transition-state theory on rev-vdW-DF2//r2SCAN+rVV10 (no better than guessing on published processes) gives the initial uptake of MoCl5 after the inhibitor pyridine (100 Pa; a full layer wherever it stays) on bare Mo(110) surface versus a methylated amorphous SiO2 surface used to model SiOCH, with 2.8 Si-CH3 and 1.4 OH per nm² (precursor at 10 Pa) (remark: this method missed its lab check on sticking probabilities; first steps on ideal surfaces, not a film's selectivity; one patch of a glass that a learned potential made; the limits are for a further step that takes 1 s or no time; the slab may have a lower form; this approach missed its lab check on selectivity; uptake on Mo(110) may be too high) a lower limit of log10 of the uptake rate on Mo(110) over that on SiOCH (400 °C) of -2.2, a lower limit of log10 of the uptake rate on Mo(110) over that on SiOCH (550 °C) of -4.2, a upper limit of log10 of the uptake rate on Mo(110) over that on SiOCH (400 °C) of 4.3 and a upper limit of log10 of the uptake rate on Mo(110) over that on SiOCH (550 °C) of 4.4.